Calculations on Cs3VBr7 (P4/mbm) with r²SCAN+U+rVV10 yield a hole mass (in the ab plane) of 5.5 m_e and a hole mass (along c) of 2.9 m_e. With r2SCAN, we obtain for KRaBiTeO6 (P4/nmm) a hole mass (in the ab plane) of 0.57 m_e and a hole mass (along c) of 1.8 m_e. With r²SCAN+rVV10, we obtain for S8O (Pca21) a hole mass (along c) of 2.9 m_e, a hole mass (along b) of 5.0 m_e and a hole mass (along a) of 5.9 m_e. Calculations on Zn3Sn2O7 (Cmc21) with r2SCAN yield a hole mass (along a) of 1.2 m_e, a hole mass (along c) of 5.5 m_e and a hole mass (along b) of 7.3 m_e. With r2SCAN, we obtain for Na3Ag3W2O6F6 (R-3) a hole mass (in the ab plane) of 4.4 m_e. Calculations on Na3ScNp2S6 (C2/m) with r2SCAN yield a hole mass (along b) of 0.78 m_e, a hole mass (along a) of 0.85 m_e and a hole mass (normal to the ab plane) of 29 m_e. With r2SCAN, we obtain for Li2B10H10 (lithium decahydrodecaborate) (P6422) a hole mass (along c) of 22 m_e. Calculations on CsCa2Br5 (Immm) with r²SCAN+rVV10 yield a hole mass (along a) of 4.0 m_e, a hole mass (along c) of 8.8 m_e and a hole mass (along b) of 11 m_e. Calculations on Cu2CrS4 (P-42m) with r²SCAN+rVV10 yield a hole mass (in the ab plane) of 0.55 m_e and a hole mass (along c) of 37 m_e. Calculations on Pt(SO4)2 (P21/c) with r²SCAN+rVV10 yield a hole mass (along b) of 5.0 m_e, a hole mass (along c) of 5.3 m_e and a hole mass (normal to the bc plane) of 35 m_e. Calculations on CsKPbF6 (P312) with r2SCAN yield a hole mass (in the ab plane) of 17 m_e and a hole mass (along c) of 8.9 m_e. With r2SCAN, we obtain for Ba3HfTa4O15 (Pc) a hole mass (along a) of 1.2 m_e. Calculations on RbPbTaS4 (P21/m) with r²SCAN+rVV10 yield a hole mass (at 10° from the normal to the bc plane) of 1.0 m_e, a hole mass (along b) of 1.1 m_e and a hole mass (at 10° from c) of 2.4 m_e. Calculations on AgSe2Cl (P21/c) with r²SCAN+rVV10 yield a hole mass (along b) of 1.2 m_e, a hole mass (at 16° from the normal to the bc plane) of 2.2 m_e and a hole mass (at 16° from c) of 5.0 m_e. With r²SCAN+U+rVV10, we obtain for KBiVBr6 (P-31c) a hole mass (in the ab plane) of 10 m_e and a hole mass (along c) of 13 m_e. Calculations on CaV2O6 (calcium metavanadate) (C2/m) with r2SCAN yield a hole mass (along a) of 1.3 m_e, a hole mass (along b) of 6.4 m_e and a hole mass (normal to the ab plane) of 11 m_e.